When GaB<sub>3</sub>N<sub>3</sub>Sb [Pmm2, #25] (under an applied pressure of 2 GPa) is calculated with DFT-LDA, the density of states within about 0.2 eV of the Fermi energy is 0.112 states/eV per atom.

We ran r2SCAN meta-GGA on PbSnBi<sub>2</sub> [R3m, #160] (under an applied pressure of 4 GPa) and found that its density of states within about 0.2 eV of the Fermi energy is 0.468 states/eV per atom and its average band velocity magnitude at E<sub>F</sub> is 10.75 10⁵ m/s.

When Ti<sub>2</sub>S<sub>3</sub>Se [P3m1, #156] is calculated with LAK, the density of states within about 0.2 eV of the Fermi energy is 0.130 states/eV per atom.

We ran DFT (PBE) on AgCuRu2 [Pmmm] and found that its density of states within about 0.2 eV of the Fermi energy is 1.252 states/eV per atom and its average band velocity magnitude at E<sub>F</sub> is 3.319 10⁵ m/s.

When Ti4ZnSnN2 [P-6m2] (+1% biaxial strain in the (0001) plane) is calculated with optB86b-vdW, the density of states within about 0.2 eV of the Fermi energy is 0.609 states/eV per atom, the E(ε) − E(0) is 2.005 meV atom⁻¹ and the avg. in-plane stress (+ = tension) is 2.458 GPa.

When molybdenum monophosphide [P6<sub>3</sub>/mmc, #194] is calculated with DFT (PBE), the density of states within about 0.2 eV of the Fermi energy is 0.422 states/eV per atom and the average band velocity magnitude at E<sub>F</sub> is 6.078 10⁵ m/s.

We ran DFT (PBEsol) on YBaCuFeO<sub>5</sub> [P4mm, #99] (+1.2% (001) biaxial strain) and found that its density of states within about 0.2 eV of the Fermi energy is 0.249 states/eV per atom, its spin polarization near E<sub>F</sub> is 1.28 %, its largest atomic spin magnetic moment is 3.465 Bohr magnetons, its E(ε) − E(0) is 3.686 meV atom⁻¹ and its avg. in-plane stress (+ = tension) is 4.195 GPa.

When BaHg [Pm-3m, #221] is calculated with MS2, the density of states within about 0.2 eV of the Fermi energy is 0.736 states/eV per atom and the average band velocity magnitude at E<sub>F</sub> is 6.309 10⁵ m/s.

We ran r2SCAN meta-GGA on TiGeSi [Fdd2, #43] (-1.6% (001) biaxial strain) and found that its density of states within about 0.2 eV of the Fermi energy is 0.326 states/eV per atom.

When TiW [Pm-3m] (-1.2% uniaxial strain along [111]) is calculated with DFT (PBE), the density of states within about 0.2 eV of the Fermi energy is 1.679 states/eV per atom, the average band velocity magnitude at E<sub>F</sub> is 4.426 10⁵ m/s, the E(ε) − E(0) is 1.163 meV atom⁻¹ and the uniaxial stress (+ tensile, − compressive) is -1.750 GPa.

When NiAs-type molybdenum mononitride [P6<sub>3</sub>/mmc, #194] is calculated with SCAN, the density of states within about 0.2 eV of the Fermi energy is 0.444 states/eV per atom and the average band velocity magnitude at E<sub>F</sub> is 7.306 10⁵ m/s.

When TaMo2CrN4 [P3m1] is calculated with DFT (PBE) (remark: doubtful), the density of states within about 0.2 eV of the Fermi energy is 0.397 states/eV per atom.

We ran DFT (PBE) on Sn2CSi [P3m1] (+2.4% uniaxial strain along [0001], other dimensions held) and found that its density of states within about 0.2 eV of the Fermi energy is 0.192 states/eV per atom, its average band velocity magnitude at E<sub>F</sub> is 3.823 10⁵ m/s, its E(ε) − E(0) is 6.081 meV atom⁻¹ and its uniaxial stress (+ tensile, − compressive) is 3.794 GPa.

We ran DFT (PBE) on WReO<sub>6</sub> [P4/mmm, #123] ((110) in-plane biaxial strain of +3%, no out-of-plane cell relaxation) and found that its density of states within about 0.2 eV of the Fermi energy is 0.189 states/eV per atom and its avg. in-plane stress (+ = tension) is 14.17 GPa.

When PbZnSnS4 [R3m] is calculated with DFT-LDA, the density of states within about 0.2 eV of the Fermi energy is 0.280 states/eV per atom.

We ran DFT (PBE) on HfWN<sub>2</sub> [P4/mmm, #123] (in the unit cell of HfNbN<sub>2</sub>) and found that its density of states within about 0.2 eV of the Fermi energy is 0.563 states/eV per atom and its average band velocity magnitude at E<sub>F</sub> is 6.060 10⁵ m/s.